{"formula": "Pd2HoCa", "sg": "No. 225", "case": "(001) in-plane biaxial strain of +3%", "xc": "PET-OMat-S (machine-learned potential)", "remark": "not the ground state", "strain energy [meV atom⁻¹]": 13.59, "average in-plane normal stress (+ tensile, − compressive) [GPa]": 3.321}
{"formula": "GaB2As3", "sg": "Imm2", "case": "-0.5% biaxial strain in the (001) plane", "xc": "PET-OMat-S (machine-learned potential)", "strain energy [meV atom⁻¹]": 0.474, "average in-plane normal stress (+ tensile, − compressive) [GPa]": -0.938}